Calculated properties

With rev-vdW-DF2, we obtain for subsurface interstitial B under the Sc-terminated ScSi(010) surface (axes c < a < b, 1.7 B atoms/nm², most stable site up to 2.15 Å deep) (remark: run without spin, though it may be magnetic; metastable, as a structure with a displaced host atom lies over 1 eV lower) a height of B relative to the top atomic plane of the clean surface of -0.83 Å, a nearest B–Si separation of 1.92 Å, a nearest B–Sc separation of 2.20 Å and a net charge on boron (Bader partitioning) of -1.98 e.

Calculations on B_Ni in FM Ni(111) (site depth 2.0 Å) with rev-vdW-DF2 yield a height of B relative to the top atomic plane of the clean surface of -1.62 Å, a B offset from the lattice site of 0.60 Å, a nearest B–Ni separation of 2.07 Å, a net charge on boron (Bader partitioning) of -0.01 e, a change in the slab's magnetic moment of -2.4 μB and a maximum host-atom displacement Δr_max of 0.32 Å.